- CaCu4Sn2 in I4/mcm, (100) surface: r²SCAN work function 3.35 eV
- PdGe2 in Pnnm, (101) surface: r²SCAN work function 4.64 eV
- YIn2Pb in P4/mmm, (111) surface: r²SCAN work function 3.87 eV
- Sc3InS in Pnma, (001) surface: r2SCAN+rVV10 work function 2.83 eV
- Mn5GeSi2 in Cmcm, (001) surface: r2SCAN+rVV10 work function 4.17 eV
- hexagonal Al3Hf5C in P6_3/mcm, (11-20) slab: r²SCAN work function 4.51 eV
- monoclinic FeMnB in C2/m, (101) slab: r²SCAN work function 3.95 eV
- Ta3Ru3Pt2 in Pmmm, (111) surface: r²SCAN work function 4.43 eV
- WMoB in Fmmm, (113) surface: r²SCAN work function 4.74 eV
- trigonal SnFe5 in P-3m1, (01-12) slab: r²SCAN work function 4.57 eV
- cubic PtPdMo3N in P2_13, (210) slab: r²SCAN work function 4.23 eV
- FeSi-type chromium monogermanide, (110) slab: PBEsol work function 4.80 eV
- Y3Se2 in R-3m, (01-18) surface: r²SCAN work function 2.96 eV
- NiAs-type scandium monotelluride, (20-21) slab: PBEsol work function 3.22 eV
- tetragonal MoSc in P4/nmm, (001) slab: r²SCAN work function 2.91 eV
- orthorhombic IrHf2 in Pnma, (201) slab: r²SCAN work function 3.43 eV
- tetragonal Ti3Te2 in I4/mmm, (001) slab: optB86b-vdW work function 4.28 eV
- hexagonal ScBC in P6_3/mmc, (10-13) slab: r²SCAN work function 3.42 eV
- monoclinic ZrSc4O in C2/c, (201) slab: r2SCAN+rVV10 work function 3.20 eV
- orthorhombic Zn2RhY in Cmcm, (010) slab: r²SCAN work function 3.13 eV
- orthorhombic V3NbC2 in Imma, (031) slab: r²SCAN work function 4.16 eV
- VMnB3 in Cmcm, (131) surface: r²SCAN work function 4.71 eV
- LiSnTe2 in C2/c, (001) surface: r²SCAN work function 4.91 eV
- WCr2 in I4/mmm, (102) surface, no spin: r²SCAN work function 4.63 eV
- hcp hafnium metal in P6_3/mmc, (21-30) slab: r²SCAN work function 3.36 eV; vs measured: Hf (hcp, P63/mmc): work function = 3.9 eV (photoemission)
- orthorhombic RhNbGe in Pnma, (101) slab: r2SCAN+rVV10 work function 4.26 eV
- hexagonal Ni2Co3Y in P6/mmm, (30-31) slab: r²SCAN work function 3.90 eV
- CrB-type GaLa in Cmcm, (010) slab: r2SCAN+rVV10 work function 2.63 eV
- Ta4FeCu in P4/mcc, (100) surface: r²SCAN work function 4.04 eV
- tetragonal Pb2LaNa in P4/mmm, (311) slab: r²SCAN work function 2.99 eV
- monoclinic Au2RbSb2 in C2/m, (10-1) slab: r2SCAN+rVV10 work function 3.78 eV
- Y2TlPb3 in Cmmm, (151) surface: r²SCAN work function 3.60 eV